{"compound": "Al(C2H5)3 on Al/Ni-terminated NiAl(110) with 2.4 dmap nm⁻² preadsorbed", "system": "1.64 nm² cell, dmap: 1-dimethylamino-2-propoxide", "method": "optB88-vdW//rev-vdW-DF2", "remark": "the same calculation in rev-vdW-DF2 missed its lab check on clean surfaces; it may split as it lands; the layer has a lower arrangement that the search missed; the clean surface's cell may differ in width; it binds differently on the clean surface", "ΔΔE_ads vs. clean surface (positive = weaker binding) [eV]": 0.47}
{"compound": "SiH3SiHSiH3* on Ni/Si-terminated NiSi(111) bearing 1.9 pre-adsorbed N,N′-dimethylacetamidinate (Me-amd) ligands per nm²", "system": "1.54 nm² cell, Me-amd: N,N'-dimethylacetamidinate", "method": "rev-vdW-DF2", "remark": "this method missed its lab check on clean surfaces; the layer rearranges into a higher form than its reference, and a lower one may exist; the search may have missed a lower arrangement of the layer; the clean surface's cell may differ in width", "ΔΔE_ads vs. clean surface (positive = weaker binding) [eV]": 0.18}
{"compound": "HF adsorbed on Rh(111) with an F precoverage of 9.9 nm⁻²", "system": "in-plane cell area 1.01 nm²", "method": "optB88-vdW//rev-vdW-DF2", "remark": "the same calculation in rev-vdW-DF2 missed its lab check on clean surfaces; an adsorbed state may be short-lived; it binds differently on the clean surface", "ΔΔE_ads vs. clean surface (positive = weaker binding) [eV]": -0.55}
{"compound": "H2O on Ir(211) in the presence of preadsorbed acac (1.6 ligands/nm²)", "system": "1.82 nm² cell, acac: acetylacetonate", "method": "r2SCAN+rVV10//rev-vdW-DF2", "remark": "the same calculation in rev-vdW-DF2 missed its lab check on clean surfaces; the layer rearranges into a lower form than its reference; the search may have missed a lower arrangement of the layer; the clean surface's cell may differ in width", "ΔΔE_ads vs. clean surface (positive = weaker binding) [eV]": -0.10}
{"compound": "MoO2Cl2 on Si-terminated tetragonal MoSi2(112) with 6.5 CH3 nm⁻² preadsorbed", "system": "in-plane cell area 1.24 nm²", "method": "RPBE//rev-vdW-DF2", "remark": "the same calculation in rev-vdW-DF2 missed its lab check on clean surfaces; the surface itself rearranges; the layer rearranges into a higher form than its reference, and a lower one may exist; it may split as it lands; an adsorbed state may be short-lived; the layer has a lower arrangement that the search missed; may include a further rebuilding of the surface", "ΔΔE_ads vs. clean surface (positive = weaker binding) [eV]": 1.39}
{"compound": "SiH4 adsorbed on Si-terminated CoSi2(111) carrying 4.0 preadsorbed C5H5 per nm²", "system": "in-plane cell area 1.49 nm²", "method": "optB88-vdW//rev-vdW-DF2", "remark": "the same calculation in rev-vdW-DF2 missed its lab check on clean surfaces; the layer has a lower arrangement that the search missed; the clean surface's cell may differ in width", "ΔΔE_ads vs. clean surface (positive = weaker binding) [eV]": -0.09}
{"compound": "SiH2CH3 adsorbed on Si-terminated tetragonal WSi2(112) precovered with 4.0 N(CH3)2 per nm²", "system": "1.24 nm² cell", "method": "RPBE//rev-vdW-DF2", "remark": "the same calculation in rev-vdW-DF2 missed its lab check on clean surfaces; an adsorbed state may be short-lived", "ΔΔE_ads vs. clean surface (positive = weaker binding) [eV]": 1.12}
{"compound": "MoH2Cp2 adsorbed on Mo(110) precovered with 11.4 NH per nm²", "system": "in-plane cell area 1.75 nm²", "method": "optB88-vdW//rev-vdW-DF2", "remark": "the same calculation in rev-vdW-DF2 missed its lab check on clean surfaces; it may split as it lands; an adsorbate's ring lies on the surface, and has nearly left its metal; an adsorbed state may be short-lived; it binds differently on the clean surface", "ΔΔE_ads vs. clean surface (positive = weaker binding) [eV]": 3.45}